DFT results

Crystal & Symmetry & System & Theory & m$_{h}$* (harmonic average over directions) [m₀] \\
\hline
cubic CsPbCl3 & Pm-3m & - & DFT-PBEsol & 0.169 \\
zinc-blende AlP & F-43m & +1.6% biaxial strain in the (111) plane, other dimensions held & GLLB-SC & 0.385 \\
InS & - & sheet, on the lattice of InSe & GLLB-SC & 0.586 \\
LaY2ScO6 & R3 & - & DFT (r2SCAN) & 1.716 \\